DFT results

r2SCAN meta-GGA gives NbNiRuGa in I-4m2 a principal EFG component Vzz at the Ga site of 3.34 ×10²¹ V/m², an EFG asymmetry parameter η at the Ga site of 0.00, a Ga NQCC (absolute value) of 13.8 MHz and a Ga NQR frequency ν_NQR (highest line) of 6.90 MHz.

r2SCAN meta-GGA gives Ca2Mg3Au2In in Cm a principal EFG component Vzz at the In site of -3.79 ×10²¹ V/m², an EFG asymmetry parameter η at the In site of 0.52, an In NQCC (absolute value) of 70.8 MHz and an In NQR frequency ν_NQR (highest line) of 11.5 MHz.

r2SCAN meta-GGA gives ZrCuZn in P6_3/mmc a principal EFG component Vzz at the Zr site of 4.02 ×10²¹ V/m², an EFG asymmetry parameter η at the Zr site of 0.00, a Zr NQCC (absolute value) of 17.1 MHz, a Zr NQR frequency ν_NQR (highest line) of 5.13 MHz, a principal EFG component Vzz at the Cu site of 4.50 ×10²¹ V/m² and an EFG asymmetry parameter η at the Cu site of 0.00.

r2SCAN meta-GGA gives Pd2CuIn in I4/mmm a principal EFG component Vzz at the Pd site of 5.51 ×10²¹ V/m², an EFG asymmetry parameter η at the Pd site of 0.00, a Pd NQCC (absolute value) of 87.9 MHz, a Pd NQR frequency ν_NQR (highest line) of 26.4 MHz, a principal EFG component Vzz at the Cu site of -2.16 ×10²¹ V/m² and an EFG asymmetry parameter η at the Cu site of 0.00.